{"compound": "Ge10Si5C", "space_group": "No. 1", "system": "V_Si^{×} (site 3 of 5), 32-atom cell", "method": "r2SCAN meta-GGA", "mean radial displacement of the defect's first coordination shell (positive outward) [Å]": -0.161, "greatest distance moved by any host atom [Å]": 0.390}
{"compound": "KNaPb2Br6", "space_group": "No. 146", "system": "V_Pb^{×} (site 2 of 2), 30-atom cell", "method": "r2SCAN meta-GGA", "mean radial displacement of the defect's first coordination shell (positive outward) [Å]": 0.061, "greatest distance moved by any host atom [Å]": 1.899}
{"compound": "Ag11CuSn3Sb", "space_group": "Pmm2", "system": "neutral Sn vacancy (next to 12 Ag), 32-atom cell", "method": "r2SCAN meta-GGA", "mean radial displacement of the defect's first coordination shell (positive outward) [Å]": -0.058, "greatest distance moved by any host atom [Å]": 0.104}
{"compound": "SrCaAuAl", "space_group": "No. 38", "system": "V_Ca^{×}, 24-atom cell", "method": "r2SCAN meta-GGA", "mean radial displacement of the defect's first coordination shell (positive outward) [Å]": 0.154, "greatest distance moved by any host atom [Å]": 0.342}
{"compound": "MoCr4", "space_group": "No. 87", "system": "V_Mo^{×}, 25-atom cell", "method": "r2SCAN meta-GGA", "mean radial displacement of the defect's first coordination shell (positive outward) [Å]": -0.026, "greatest distance moved by any host atom [Å]": 0.060}
{"compound": "Zr5AlSn2", "space_group": "C2/c", "system": "neutral Zr-on-Sn antisite, 32-atom cell", "method": "r2SCAN meta-GGA", "mean radial displacement of the defect's first coordination shell (positive outward) [Å]": -0.025, "greatest distance moved by any host atom [Å]": 0.176}
{"compound": "Ga6TeSe5", "space_group": "No. 156", "system": "V_Ga^{×} (site 5 of 6), 36-atom cell", "method": "r²SCAN+D3(BJ)", "mean radial displacement of the defect's first coordination shell (positive outward) [Å]": -0.659, "greatest distance moved by any host atom [Å]": 2.122}
{"compound": "rock-salt InAs", "space_group": "No. 225", "system": "V_In^{×}, 32-atom cell", "method": "r2SCAN meta-GGA", "mean radial displacement of the defect's first coordination shell (positive outward) [Å]": 0.151, "greatest distance moved by any host atom [Å]": 0.151}
{"compound": "BaSbAs2", "space_group": "No. 12", "system": "V_Ba^{×}, 32-atom cell", "method": "r2SCAN meta-GGA", "mean radial displacement of the defect's first coordination shell (positive outward) [Å]": -0.008, "greatest distance moved by any host atom [Å]": 0.275}
{"compound": "TaMo3Se4Te4", "space_group": "No. 8", "system": "Te_Mo^{×} (site 3 of 3), 24-atom cell", "method": "r²SCAN+rVV10", "mean radial displacement of the defect's first coordination shell (positive outward) [Å]": 0.256, "greatest distance moved by any host atom [Å]": 0.489}
{"compound": "Pb3SnTe4", "space_group": "No. 65", "system": "V_Pb^{×} (site 2 of 2), 32-atom cell", "method": "r2SCAN meta-GGA", "mean radial displacement of the defect's first coordination shell (positive outward) [Å]": 0.099, "greatest distance moved by any host atom [Å]": 0.196}
{"compound": "Ta2NbRu", "space_group": "No. 225", "system": "V_Ru^{×}, 32-atom cell", "method": "r2SCAN meta-GGA", "mean radial displacement of the defect's first coordination shell (positive outward) [Å]": -0.005, "greatest distance moved by any host atom [Å]": 0.009}
{"compound": "Cd3S2Te", "space_group": "No. 156", "system": "Cd_Te^{×}, 24-atom cell", "method": "r2SCAN meta-GGA", "mean radial displacement of the defect's first coordination shell (positive outward) [Å]": -0.002, "greatest distance moved by any host atom [Å]": 0.170}
{"compound": "Ca3Mg7Ag4", "space_group": "C2/m", "system": "neutral Ca vacancy (14-fold site), 42-atom cell", "method": "r2SCAN meta-GGA", "mean radial displacement of the defect's first coordination shell (positive outward) [Å]": -0.049, "greatest distance moved by any host atom [Å]": 0.305}
{"compound": "Y2ScGa9", "space_group": "P4/mmm", "system": "neutral Y vacancy, 48-atom cell", "method": "r2SCAN meta-GGA", "mean radial displacement of the defect's first coordination shell (positive outward) [Å]": -0.174, "greatest distance moved by any host atom [Å]": 0.208}
{"compound": "Sc6Sb2As3Te", "space_group": "C2/m", "system": "neutral Sc vacancy (next to 3 As and 3 Sb), 36-atom cell", "method": "r2SCAN meta-GGA", "mean radial displacement of the defect's first coordination shell (positive outward) [Å]": -0.003, "greatest distance moved by any host atom [Å]": 0.088}
{"compound": "Ta4MoSi3C8", "space_group": "No. 156", "system": "V_C^{×} (site 4 of 8), 48-atom cell", "method": "r2SCAN meta-GGA", "mean radial displacement of the defect's first coordination shell (positive outward) [Å]": -0.131, "greatest distance moved by any host atom [Å]": 0.152}
{"compound": "LaAuZnAs2", "space_group": "No. 156", "system": "V_Zn^{×}, 45-atom cell", "method": "r2SCAN meta-GGA", "mean radial displacement of the defect's first coordination shell (positive outward) [Å]": 0.069, "greatest distance moved by any host atom [Å]": 0.120}
{"compound": "HgZn5S4Se2", "space_group": "No. 1", "system": "V_S^{×} (site 4 of 4), 24-atom cell", "method": "r2SCAN meta-GGA", "mean radial displacement of the defect's first coordination shell (positive outward) [Å]": -0.146, "greatest distance moved by any host atom [Å]": 1.771}
{"compound": "SrCuGaSi2", "space_group": "No. 119", "system": "Cu_Si^{×}, 25-atom cell", "method": "r2SCAN meta-GGA", "mean radial displacement of the defect's first coordination shell (positive outward) [Å]": -0.012, "greatest distance moved by any host atom [Å]": 0.132}
{"compound": "HfTi2O6", "space_group": "No. 1", "system": "V_O^{×} (site 3 of 6), 36-atom cell", "method": "HSE06 hybrid DFT", "mean radial displacement of the defect's first coordination shell (positive outward) [Å]": 0.321, "greatest distance moved by any host atom [Å]": 0.513}
{"compound": "SrMnTeO6", "space_group": "No. 149", "system": "V_O^{×}, 27-atom cell", "method": "r2SCAN meta-GGA", "mean radial displacement of the defect's first coordination shell (positive outward) [Å]": -0.023, "greatest distance moved by any host atom [Å]": 0.174}
{"compound": "CdSnWO6", "space_group": "No. 102", "system": "V_Cd^{×}, 36-atom cell", "method": "r2SCAN meta-GGA", "mean radial displacement of the defect's first coordination shell (positive outward) [Å]": 0.066, "greatest distance moved by any host atom [Å]": 0.127}
{"compound": "Ba2GeNAs", "space_group": "No. 11", "system": "V_As^{×}, 40-atom cell", "method": "r2SCAN meta-GGA", "mean radial displacement of the defect's first coordination shell (positive outward) [Å]": -0.249, "greatest distance moved by any host atom [Å]": 0.322}
{"compound": "Ba2Ga3Si", "space_group": "No. 187", "system": "V_Ga^{×} (site 1 of 3), 24-atom cell", "method": "r2SCAN meta-GGA", "mean radial displacement of the defect's first coordination shell (positive outward) [Å]": 0.142, "greatest distance moved by any host atom [Å]": 0.142}
{"compound": "Mg14YSn", "space_group": "No. 187", "system": "V_Mg^{×} (next to 10 Mg and 2 Sn), 32-atom cell", "method": "r2SCAN meta-GGA", "mean radial displacement of the defect's first coordination shell (positive outward) [Å]": -0.017, "greatest distance moved by any host atom [Å]": 0.159}
{"compound": "SrIn2N2", "space_group": "No. 194", "system": "In_Sr^{×}, 40-atom cell", "method": "r2SCAN meta-GGA", "mean radial displacement of the defect's first coordination shell (positive outward) [Å]": -0.091, "greatest distance moved by any host atom [Å]": 0.092}
{"compound": "Y2AgAl8", "space_group": "No. 123", "system": "V_Y^{×}, 33-atom cell", "method": "r2SCAN meta-GGA", "mean radial displacement of the defect's first coordination shell (positive outward) [Å]": -0.141, "greatest distance moved by any host atom [Å]": 0.196}
{"compound": "La2Ni4GeSi3", "space_group": "P-4m2", "system": "neutral Ni vacancy (site 1 of 3), 30-atom cell", "method": "r2SCAN meta-GGA", "mean radial displacement of the defect's first coordination shell (positive outward) [Å]": 0.068, "greatest distance moved by any host atom [Å]": 0.129}
{"compound": "YZr3N4", "space_group": "No. 65", "system": "V_Zr^{×} (site 1 of 2), 32-atom cell", "method": "r2SCAN meta-GGA", "mean radial displacement of the defect's first coordination shell (positive outward) [Å]": 0.108, "greatest distance moved by any host atom [Å]": 0.135}
{"compound": "Ga5AlP4Sb2", "space_group": "Pmm2", "system": "neutral Ga vacancy (site 2 of 3), 48-atom cell", "method": "r2SCAN meta-GGA", "mean radial displacement of the defect's first coordination shell (positive outward) [Å]": -0.282, "greatest distance moved by any host atom [Å]": 0.469}
{"compound": "AgCu7", "space_group": "No. 65", "system": "V_Cu^{×} (site 3 of 3), 32-atom cell", "method": "r2SCAN meta-GGA", "mean radial displacement of the defect's first coordination shell (positive outward) [Å]": -0.025, "greatest distance moved by any host atom [Å]": 0.198}